LiRhSe2 (lithium rhodium selenide) (P-3m1)
functional: LDA+SOC
remark: doubtful
electron band mass: 0.25 m_0

Ba3CaSi8 (barium calcium silicide) (R32)
functional: HISS
electron band mass: 0.40 m_0